Simulation summary

When electron-impact dissociative attachment of NBr₃ gas forming NBr₂ and Br⁻ is calculated with ωB97M-V//ωB97X-D3(BJ) (remark: not checked against measurements), the thermochemical threshold energy at 0 K is -2.12 eV. We ran PW6B95-D3(BJ)//ωB97X-D3(BJ) on the gas-phase oxidative addition CoCp(CO) + CH3OH → CoH(CH3O)Cp(CO) (remark: the same calculation in ωB97M-V missed its lab check on transition metals' reaction enthalpies) and found that its reaction enthalpy at 298 K is 57.7 kJ/mol. We ran LAK + Boltzmann transport with a constant mean free path on LiTi₃S₆ (#164) (at the r2SCAN equilibrium geometry) (remark: not checked against measurements; without dispersion, so weakly bound layers or chains may lie too far apart) and found that its transverse orbital magnetoresistance Δρ/ρ (averaged over three axes, with field times mean free path at 100 T nm) is 1.5 %, its transverse orbital magnetoresistance Δρ/ρ (averaged over three axes, with field times mean free path at 1000 T nm) is 72 %, its longitudinal orbital magnetoresistance Δρ/ρ (averaged over three axes, with field times mean free path at 100 T nm) is 0.56 % and its longitudinal orbital magnetoresistance Δρ/ρ (averaged over three axes, with field times mean free path at 1000 T nm) is 36 %. We ran PBEsol ΔSCF on r2SCAN+rVV10 geometries on a surface Ru atom (bonded to H, 6 Al and 4 Ru, and to S of the adsorbate; 0.2 Å above the adsorbate-free surface's top heavy atom) beside reacted EtSH (split into C2H5S (on Ru) and H (on Ru)) on clean RuAl(110) slab (adsorbate coverage of 1.00 per nm²) (remark: its lab check passed, but had no case like this; other products may be lower) and found that its core-level Ru 3d5/2 binding-energy shift (relative to the substrate's own line) is 0.40 eV. We ran LAK on r2SCAN geometries on a Zn atom (with a share of the trapped electrons; neighbours O at 1.94, 1.98 and 2.06 Å; nearest metal In at 2.85 Å; 4.37 Å from the defect) at interstitial H (charge -1; as a hydroxyl; nearest metals Zn at 2.3 Å, Zn at 2.4 Å, Zn at 2.4 Å, Zn at 2.5 Å and In at 2.8 Å) in a-InZnO (In:Zn = 1:5) (remark: such values missed their lab check; a learned potential made the glass; it may ionize in a larger cell; metals trap two of the electrons, and in HSE06 such forms are almost never as stable as charge +1) and found that its quadrupole coupling C_Q of ⁶⁷Zn is -18.7 MHz and its field-gradient asymmetry η is 0.67. When dissociative electron ionisation of an isolated SiF₃(O₂CH) molecule giving neutral SiF₂(O₂CH), F⁺ and 2 outgoing electrons is calculated with B2GP-PLYP-D3(BJ)//ωB97X-D3(BJ) (remark: not checked against measurements), the thermochemical threshold energy at 0 K is 24.18 eV. When the etch step (*Si)2(*SiH)SiH + HCl(g) → (*Si)2(*SiH)SiCl + H2(g) (HCl replacing H) on Si(100)-(2×1), with one H on each dimer atom (1.18 nm² cell) is calculated with ωB97M-V//r2SCAN+rVV10 with a CCSD(T) cluster correction (remark: not checked against measurements), the adsorption energy before reaction (negative if bound) is -0.18 eV, the reaction energy (from the separated reactants to the separated products) is -0.77 eV, the reaction energy (from the separated reactants to the adsorbed products, before desorption) is -0.83 eV and the desorption energy of the gaseous product is 0.05 eV. We ran r2SCAN meta-GGA on a Ti atom (bonded to 1 O at 2.00 Å and 5 N at 2.07 to 2.21 Å; 2.5 Å from the defect's centre; in the electrode's outer plane) at interstitial H (2.4 Å into the amorphous HfO2 from the electrode's outer plane) in a stack of TiN(001)/amorphous HfO₂/TiN(001) with an excess of 5.2 O atoms nm⁻² (remark: one small model of the interface; the stack has a lower, rebuilt form) and found that its Bader charge of Ti (ground state) is 2.04 e.